Nb on Hf's site in free-standing monolayer 1T-HfSe2 by rev-vdW-DF2 -> favoured charge state q for E_F in the middle of the gap 0.00 e
in-layer Ti interstitial defect in free-standing ML 2H-MoSe2 by dielectric-dependent range-separated hybrid r2SCAN -> favoured charge state q for E_F in the middle of the gap 0.00 e, most positive thermodynamically stable charge 1 e, lowest stable charge state -1 e
Ru_W+V_S defect complex in free-standing 2H-WS2 single layer by dielectric-dependent range-separated hybrid r2SCAN -> favoured charge state q for E_F in the middle of the gap 0.00 e, most positive thermodynamically stable charge 1 e, lowest stable charge state -1 e
Sb_Sn in free-standing puckered monolayer SnSe by r2SCAN+rVV10 -> favoured charge state q for E_F in the middle of the gap 1 e
single Te vacancy in a freestanding 2H-MoTe2 monolayer by r2SCAN+rVV10 -> favoured charge state q for E_F in the middle of the gap 0.00 e
Ta on W's site beside O on Se's site in free-standing monolayer 2H-WSe2 by rev-vdW-DF2 -> favoured charge state q for E_F in the middle of the gap -1 e
Cl replacing one P atom in isolated phosphorene by hybrid DFT (HSE06) -> favoured charge state q for E_F in the middle of the gap 0.00 e, lone stable charge state 0.00 e
substitutional Re at the Mo site in a freestanding 2H-MoS2 monolayer under a tensile biaxial strain of 2% by rev-vdW-DF2 -> favoured charge state q for E_F in the middle of the gap 1 e
Mo adatom adsorbed above the outer S atomic plane of free-standing monolayer Janus 2H-MoSSe by dielectric-dependent range-separated hybrid r2SCAN (remark: a charge is only barely stable) -> favoured charge state q for E_F in the middle of the gap 1 e, most positive thermodynamically stable charge 1 e, lowest stable charge state -1 e
freestanding 1T-SnS2 monolayer with one Sn vacancy by r2SCAN+rVV10 (remark: a further charge may be stable) -> favoured charge state q for E_F in the middle of the gap 0.00 e
N-site H substitutional in a freestanding hexagonal BN sheet by rev-vdW-DF2 -> favoured charge state q for E_F in the middle of the gap 0.00 e
Ir replacing one Pd atom in isolated 1L pentagonal PdSe2 by dielectric-dependent range-separated hybrid r2SCAN -> favoured charge state q for E_F in the middle of the gap 0.00 e, most positive thermodynamically stable charge 1 e, lowest stable charge state -1 e
F on S's site in free-standing monolayer 1T-HfS2 by rev-vdW-DF2 -> favoured charge state q for E_F in the middle of the gap 1 e
Se-site Br in free-standing GaSe single layer by rev-vdW-DF2 -> favoured charge state q for E_F in the middle of the gap 1 e
an adatom of Al on free-standing monolayer GaS by r2SCAN+rVV10 -> favoured charge state q for E_F in the middle of the gap 1 e
Se-substitutional F in freestanding ML 1T-SnSe2 by hybrid DFT (HSE06) -> favoured charge state q for E_F in the middle of the gap 1 e, most positive thermodynamically stable charge 1 e, lowest stable charge state 0.00 e